Crystal, Space group, System, Method, Remark, Result
CrHfCN, P4/mmm, -, PBEsol+DMFT, -, maximum long-time d-shell magnetic moment in the paramagnetic phase 2.681 μ_B; largest instantaneous d-shell magnetic moment 2.998 μ_B
Mo₂V₃Nb₂, R-3m, -, PBEsol+DMFT, -, maximum long-time d-shell magnetic moment in the paramagnetic phase 0.381 μ_B; largest instantaneous d-shell magnetic moment 1.921 μ_B; mass enhancement m*/m 1.266
L12 Fe₃Ge, -, -, PBEsol+DMFT, -, maximum long-time d-shell magnetic moment in the paramagnetic phase 1.766 μ_B; largest instantaneous d-shell magnetic moment 2.315 μ_B
Rh₃Cr, P6₃/mmc, "(0001) facet, film thickness 4.2 Å", PBEsol+DMFT, -, maximum long-time d-shell magnetic moment in the paramagnetic phase 3.665 μ_B; largest instantaneous d-shell magnetic moment 3.897 μ_B
Sc3RhIn3Sn2, P-62m, -, PBEsol+DMFT, -, maximum long-time d-shell magnetic moment in the paramagnetic phase 0.025 μ_B; largest instantaneous d-shell magnetic moment 1.158 μ_B; mass enhancement m*/m 1.010
AlCu₂Ti, P6₃/mmc, "Ti_Al⁰, periodic cell with 32 atoms", PBEsol+DMFT, -, maximum long-time d-shell magnetic moment in the paramagnetic phase 0.367 μ_B; largest instantaneous d-shell magnetic moment 1.688 μ_B
ZnCo₂ScGe₂, P-3m1, "(11-20) facet, film thickness 4.0 Å", PBEsol+DMFT, -, maximum long-time d-shell magnetic moment in the paramagnetic phase 0.365 μ_B; largest instantaneous d-shell magnetic moment 1.435 μ_B; mass enhancement m*/m 1.508
L12-ordered PtFe₃, -, -, PBEsol+DMFT, -, maximum long-time d-shell magnetic moment in the paramagnetic phase 2.269 μ_B; largest instantaneous d-shell magnetic moment 2.639 μ_B
Ni₈Co₄Fe, C2/m, "(001) facet, film thickness 10.1 Å", PBEsol+DMFT, -, maximum long-time d-shell magnetic moment in the paramagnetic phase 2.160 μ_B; largest instantaneous d-shell magnetic moment 2.541 μ_B
VLaOSe₂, C2/m, -, PBEsol+DMFT, -, maximum long-time d-shell magnetic moment in the paramagnetic phase 2.248 μ_B; largest instantaneous d-shell magnetic moment 2.576 μ_B
Ru₄Mn₄Ti₄ZrHf₃, P-43m, -, PBEsol+DMFT, -, maximum long-time d-shell magnetic moment in the paramagnetic phase 0.533 μ_B; largest instantaneous d-shell magnetic moment 1.948 μ_B; mass enhancement m*/m 1.374
HfCrN, P4/nmm, "(100) surface, 4.6 Å film", PBEsol+DMFT, -, maximum long-time d-shell magnetic moment in the paramagnetic phase 2.662 μ_B; largest instantaneous d-shell magnetic moment 3.209 μ_B
NiMgP, P4/nmm, "(100) facet, film thickness 7.5 Å", PBEsol+DMFT, -, maximum long-time d-shell magnetic moment in the paramagnetic phase 0.114 μ_B; largest instantaneous d-shell magnetic moment 0.962 μ_B; mass enhancement m*/m 1.276
Ti₂HfMgO₇, C2, "Se_O (site 1 of 4), substituted fraction x = 1/21", PBEsol+DMFT, -, maximum long-time d-shell magnetic moment in the paramagnetic phase 0.048 μ_B; largest instantaneous d-shell magnetic moment 1.254 μ_B
Co₂Si₃, P-3m1, "(0001) facet, film thickness 9.3 Å", PBEsol+DMFT, -, maximum long-time d-shell magnetic moment in the paramagnetic phase 0.168 μ_B; largest instantaneous d-shell magnetic moment 1.327 μ_B; mass enhancement m*/m 1.186
Ag₂Pt₇, P-31m, "Ni_Pt (next to 6 Ag and 6 Pt), substituted fraction x = 1/21", PBEsol+DMFT, -, maximum long-time d-shell magnetic moment in the paramagnetic phase 0.759 μ_B; largest instantaneous d-shell magnetic moment 1.047 μ_B
ruthenium triiodide (RuI₃), P-31m, -, PBEsol+DMFT, -, maximum long-time d-shell magnetic moment in the paramagnetic phase 0.596 μ_B; largest instantaneous d-shell magnetic moment 1.470 μ_B
FeMnYSi₂, I-4m2, "(100) facet, film thickness 5.8 Å", PBEsol+DMFT, -, maximum long-time d-shell magnetic moment in the paramagnetic phase 2.902 μ_B; largest instantaneous d-shell magnetic moment 3.175 μ_B
Sn₄MnSe₅, I4, -, PBEsol+DMFT, -, maximum long-time d-shell magnetic moment in the paramagnetic phase 4.813 μ_B; largest instantaneous d-shell magnetic moment 4.833 μ_B
NiPdCo₃, Cmcm, -, PBEsol+DMFT, -, maximum long-time d-shell magnetic moment in the paramagnetic phase 1.128 μ_B; largest instantaneous d-shell magnetic moment 1.714 μ_B; mass enhancement m*/m 2.455
GaCoFe₄, P4/mmm, -, PBEsol+DMFT, -, maximum long-time d-shell magnetic moment in the paramagnetic phase 2.335 μ_B; largest instantaneous d-shell magnetic moment 2.641 μ_B
CuCo₂MnN, P2/m, "Cd_Cu, substituted fraction x = 1/6", PBEsol+DMFT, -, maximum long-time d-shell magnetic moment in the paramagnetic phase 3.295 μ_B; largest instantaneous d-shell magnetic moment 3.509 μ_B
manganous carbonate (MnCO₃), P2/c, "Sn_C, substituted fraction x = 1/6", PBEsol+DMFT, not the ground state, maximum long-time d-shell magnetic moment in the paramagnetic phase 4.865 μ_B; largest instantaneous d-shell magnetic moment 4.878 μ_B
Ni₆Pd, R-3m, -, PBEsol+DMFT, -, maximum long-time d-shell magnetic moment in the paramagnetic phase 0.426 μ_B; largest instantaneous d-shell magnetic moment 1.044 μ_B
GaRuMnTa, F-43m, "Ga_Ru⁰, periodic cell with 32 atoms", PBEsol+DMFT, -, maximum long-time d-shell magnetic moment in the paramagnetic phase 0.945 μ_B; largest instantaneous d-shell magnetic moment 2.088 μ_B
IrRuO₄, I4₁md, "(100) facet, film thickness 9.5 Å", PBEsol+DMFT, -, maximum long-time d-shell magnetic moment in the paramagnetic phase 1.284 μ_B; largest instantaneous d-shell magnetic moment 2.009 μ_B
Ni₂Fe, P-62m, "V_Fe⁰ (site 2 of 2), periodic cell with 27 atoms", PBEsol+DMFT, -, maximum long-time d-shell magnetic moment in the paramagnetic phase 2.642 μ_B; largest instantaneous d-shell magnetic moment 2.832 μ_B
CoRu₃Sc₂, R-3m, "V_Co⁰, periodic cell with 24 atoms", PBEsol+DMFT, -, maximum long-time d-shell magnetic moment in the paramagnetic phase 0.342 μ_B; largest instantaneous d-shell magnetic moment 1.534 μ_B
Cu₄Co, -, "film, in (0001) orientation,, t_film ≈ 10 Å, surface ∥ parent {111}_cubic", PBEsol+DMFT, -, maximum long-time d-shell magnetic moment in the paramagnetic phase 0.997 μ_B; largest instantaneous d-shell magnetic moment 1.653 μ_B; mass enhancement m*/m 2.656
NiNa₄TeO₆, P-1, -, PBEsol+DMFT, -, maximum long-time d-shell magnetic moment in the paramagnetic phase 1.886 μ_B; largest instantaneous d-shell magnetic moment 1.918 μ_B
SnCoMn₂, F-43m, -, PBEsol+DMFT, -, maximum long-time d-shell magnetic moment in the paramagnetic phase 3.560 μ_B; largest instantaneous d-shell magnetic moment 3.709 μ_B
copper(II) metasilicate (CuSiO₃), Pmma, "Cd_Cu, substituted fraction x = 1/8", PBEsol+DMFT, not the ground state, maximum long-time d-shell magnetic moment in the paramagnetic phase 0.861 μ_B; largest instantaneous d-shell magnetic moment 0.939 μ_B